First-principles data

r²SCAN+rVV10//rev-vdW-DF2 gives CO(ad) → C(ad) + O(ad) on Rh(211) (CO precoverage: 9.4 nm⁻²) (cell cross-section 1.07 nm^2) (remark: the same calculation in rev-vdW-DF2 missed its lab check on clean surfaces' barriers; the barrier may be too high, as the path starts above the reactants' lowest state; the slab's lower magnetic state isn't used) a forward barrier Ea,fwd, referenced to the adsorbed reactant of 2.55 eV, a reverse reaction barrier with respect to separately adsorbed products of 1.61 eV, a saddle-point energy with respect to the gaseous reactant of 0.76 eV and a change in apparent activation energy relative to the clean surface, both measured from the gas phase of 1.46 eV.
RPBE//rev-vdW-DF2 gives the breakup of surface-bound (CH3)2NNH2 into adsorbed N(CH3)2 and NH2 fragments on the (0001) face of ruthenium already carrying 4.9 C2H5 per square nanometer (cell cross-section 1.02 nm^2) (remark: the layer has a lower arrangement that the search missed; the barrier may be too high, as the path starts above the reactants' lowest state; the search may have missed a lower arrangement of the layer; the reactant is unbound in this method, so this means little) a forward barrier Ea,fwd, referenced to the adsorbed reactant of 1.12 eV.
optB88-vdW//rev-vdW-DF2 predicts that the reaction RuCl2(CO)3* → RuCl2(CO)2* + CO* on Ru/Si-terminated CsCl-type RuSi(110) precovered with 3.1 N(CH3)2 per nm² (cell cross-section 0.97 nm^2) (remark: the same calculation in rev-vdW-DF2 missed its lab check on clean surfaces' barriers; the surface itself rearranges; the layer rearranges into a higher form than its reference, and a lower one may exist; further bonds break past the saddle) has a forward barrier Ea,fwd, referenced to the adsorbed reactant of 0.50 eV, a saddle-point energy with respect to the gaseous reactant of -2.74 eV and a change in apparent activation energy relative to the clean surface, both measured from the gas phase of -0.08 eV.
optB88-vdW//rev-vdW-DF2 predicts that the reaction Al(acac)Cl2* → Al(acac)Cl* + Cl* on Al/Cu-terminated η2-CuAl(001) (axes b < c < a) (acac: acetylacetonate) (remark: the same calculation in rev-vdW-DF2 missed its lab check; the saddle has no imaginary mode on a rigid slab) has a forward barrier Ea,fwd, referenced to the adsorbed reactant of 0.01 eV and a saddle-point energy with respect to the gaseous reactant of -2.59 eV.
r²SCAN+rVV10//rev-vdW-DF2 predicts that the reaction Ir(Me-amd)(CO)2* → Ir(CH3NC(CH3)NCH2)(CO)2* + H* on Ir(111) precovered with 7.4 O per nm² (1.61 nm² cell, Me-amd: N,N'-dimethylacetamidinate) (remark: the same calculation in rev-vdW-DF2 missed its lab check on clean surfaces' barriers) has a forward barrier Ea,fwd, referenced to the adsorbed reactant of 0.77 eV, a saddle-point energy with respect to the gaseous reactant of -2.23 eV and a change in apparent activation energy relative to the clean surface, both measured from the gas phase of 1.33 eV.
RPBE//rev-vdW-DF2 gives the reaction acac* → CH3CCHC(CH3)O* + O* on Al/Cu-terminated θ-CuAl2(101) (acac: acetylacetonate) a forward barrier Ea,fwd, referenced to the adsorbed reactant of 1.10 eV.
optB88-vdW//rev-vdW-DF2 predicts that the reaction SiH2Cl2* → SiHCl2* + H* on Si-terminated PtSi(011) (axes b < a < c) precovered with 3.8 CH2CHCH2 per nm² (1.58 nm² cell) (remark: the same calculation in rev-vdW-DF2 missed its lab check on clean surfaces' barriers) has a forward barrier Ea,fwd, referenced to the adsorbed reactant of 0.81 eV, a reverse reaction barrier with respect to separately adsorbed products of 1.60 eV and a saddle-point energy with respect to the gaseous reactant of 0.24 eV.
rev-vdW-DF2 predicts that the reaction NiCp(NO)* → Ni(NO)* + (Cp)* on Al/Ni-terminated NiAl(110) precovered with 4.3 C2H5 per nm² (cell cross-section 0.94 nm^2) (remark: this method missed its lab check on clean surfaces' barriers; the layer rearranges into a higher form than its reference, and a lower one may exist; a lower path may have been missed; only an estimate, as no saddle converged) has a forward barrier Ea,fwd, referenced to the adsorbed reactant of 2.11 eV and a saddle-point energy with respect to the gaseous reactant of 0.45 eV.